Computed values

When Ni in an interstitial position in 4H-silicon carbide (ground-state structure at each charge state q) is calculated with r²SCAN (remark: not checked against measurements), the ΔV<sub>rel</sub> (q = +1, E<sub>F</sub> = E<sub>V</sub>) is 9.1 Å^3, the relaxation volume at charge +1, Fermi level at the bottom of the conduction band is 9.5 Å^3, the ∂E^f/∂ε<sub>biax</sub>, (001) plane, tensile ε > 0, q = +1, E<sub>F</sub> = VBM is -266 meV/%, the dE_f/dε for uniaxial stress ∥ [100] (ε > 0 in tension, q = +1, E<sub>F</sub> = E<sub>VBM</sub>, min. over orientations) is -113 meV/% and the strain coefficient of the formation energy (tension positive) for uniaxial loading along [100] with free lateral relaxation, most positive over orientations, charge +1, Fermi level at E<sub>V</sub> is -93 meV/%.